First-principles data

Compound; Space group; Case; Method; Remark; Result
Sr2AsH; No. 123; under biaxial strain of -2% in the (001) plane; DFT (PBE); doubtful; density of states within about 0.2 eV of the Fermi energy 0.034 states/eV per atom
Cu-Zn compound Cu6Zn; No. 166; (0001) biaxial strain, ε∥ = +3%, ε⊥ = 0; DFT (PBEsol); -; "density of states within about 0.2 eV of the Fermi energy 0.292 states/eV per atom; E_strain 20.12 meV atom⁻¹; mean biaxial stress (tension positive) 8.948 GPa"
NbOTe; No. 65; -; DFT (r2SCAN); -; density of states within about 0.2 eV of the Fermi energy 0.644 states/eV per atom
alpha-MoSi2; I4/mmm; -; SCAN; -; density of states within about 0.2 eV of the Fermi energy 0.067 states/eV per atom